Computed values

| Formula | Symmetry | Functional | Mean atomic volume [Å³ per atom] |
|---|---|---|---|
| SrPtZn2Al | Imm2 | DFT-r2SCAN | 20 |
| TiV2P | Cmcm | DFT-r2SCAN | 14 |
| Tl₂NiPtO₆ | C2/m, no. 12 | r²SCAN+U | 12 |
| Y₃Mg₃Zn₈ | Immm, no. 71 | DFT-r2SCAN | 19 |